At the rev-vdW-DF2 level, an ordered monolayer of the carboxylic acid C12H24O2 (R-COOH → RCOO* + ½ H2, R = undecyl) on clean Ir(111) single-crystal surface (4.49 molecules per nm², 2 per cell) (remark: not checked against measurements; a thicker slab probably binds a little more strongly) shows an energy change per molecule on reaction of the gas with the uncoated surface (negative if energy is released) of -1.68 eV and a grafting energy per unit area from the vapour onto the ungrafted surface (negative = favourable) of -7.5 eV/nm².